Calculated properties

BaAu2Sn [R-3m, No. 166], Cd substitutional on Au, 1 in every 16 substituted by hybrid DFT (HSE06) -> ΔE_sub 0.41 eV
SrTcO3, thin film exposing the (110) face, ~10 Å thick, indexed on the ordered crystal's axes by HSEsol -> ionization potential 4.46 eV
MnNi2Zn(110) [Fm-3m, No. 225], 6.0 Å slab by DFT-PBEsol -> electronic density of states near the Fermi level (within about 0.2 eV) 0.700 states/eV per atom, largest single-site spin moment (m_max) 3.652 μ_B
NiPtBi2 [P-3m1, No. 164] by DFT-PBEsol -> wavenumber of the lowest-lying optical phonon at the Brillouin zone centre (negative if imaginary) 92.49 cm-1
MgSn7O8 [I4mm, No. 107], Al substitutional on Sn (site 4 of 7), 1 in every 14 substituted by r²SCAN+D3(BJ) -> theoretical energy gap between occupied and unoccupied states 0.000 eV
H6PNO4 [I-42d], Si substituting for P, 1 in 4 by DFT (r2SCAN) (remark: doubtful: the cell's symmetry or starting geometry may have kept it from a lower structure) -> largest single-site spin moment (m_max) 0.208 μ_B
zinc-blende BeS, Pd substitutional on Be, 1 in every 27 substituted by DFT (LDA) (remark: doubtful: the moment doesn't fit the electron count, so bands are partly filled on this k-mesh) -> net μ_spin per cell 1.193 μ_B, largest single-site spin moment (m_max) 0.460 μ_B
Cs2PdSeTe [Imm2], neutral Cs interstitial, 35-atom cell, from the pure elements by r²SCAN+D3(BJ)-ATM -> formation energy 1.20 eV
SrScCuTe3(010) [P2_1/m, No. 11], 4.2 Å slab by optB88-vdW -> ionization potential 5.25 eV
ordered MoS0.5Te1.5 [P3m1, No. 156], neutral interstitial O, periodic cell with 36 atoms by rVV10 -> theoretical energy gap between occupied and unoccupied states 0.000 eV
MgCd3Zn2Te5Se [Cm, No. 8] by WC -> theoretical VBM–CBM gap 0.72 eV
SnPt3S8 [P2/m] by r²SCAN+D3(BJ) -> formation energy per atom -0.55 eV per atom
Sc2Se [P-3m1, No. 164], neutral Sc self-interstitial, Se-rich limit, 27-atom supercell by r²SCAN+SOC (remark: doubtful: it includes the strain energy of another functional's geometry) -> formation energy 3.81 eV
Co4Pd [R-3m], (11-20) surface, 6.3 Å film by DFT-PBEsol -> theoretical VBM–CBM gap 0.00 eV
PuRh3(111) [Pm-3m, No. 221], 11.4 Å slab by DFT-PBEsol -> electronic density of states near the Fermi level (within about 0.2 eV) 4.237 states/eV per atom
HgTlInPbBr4 [Cm] by DFT (r2SCAN) (remark: doubtful: two programs disagree under PBEsol) -> theoretical VBM–CBM gap 1.73 eV
In3GaPSb3 [R3m], (11-20) surface, 4.4 Å film by DFT (r2SCAN) -> ionization potential 5.16 eV
SbPS [P1, No. 1] by r²SCAN+rVV10 -> volume 26.3 Å³/atom
Ca6Cu2N4SO [I4/mmm, No. 139] by vdW-DF3-opt2 -> electronic density of states near the Fermi level (within about 0.4 eV) 0.471 states/eV per atom
MnFe6Al5, thin film exposing the (010) face, film thickness ~12 Å, {110}-oriented with respect to the parent cubic axes, Ga in place of the outermost Al by DFT-PBEsol -> E_vac − E_F 4.76 eV
SrCoGa5 [P4/mmm, No. 123], Al substitutional on Ga (12-fold site), 1 in every 20 substituted by vdW-DF3-opt1 -> electronic density of states near the Fermi level (within about 0.4 eV) 0.439 states/eV per atom
Ba2SrGe6 [Immm] by DFT-PBEsol -> theoretical VBM–CBM gap 0.00 eV
RbTaSBr4 [C2, No. 5], neutral missing Br atom (3-fold site), periodic cell with 28 atoms by r²SCAN+D3(BJ) -> net μ_spin per cell 1 μ_B, largest single-site spin moment (m_max) 0.372 μ_B
ordered PbSnSe0.25S1.25Te0.5 [Fmm2, No. 42] by PET-OMat-S (machine-learned potential) -> largest normal-mode wavenumber at the simulation cell's Brillouin-zone center 209.4 cm-1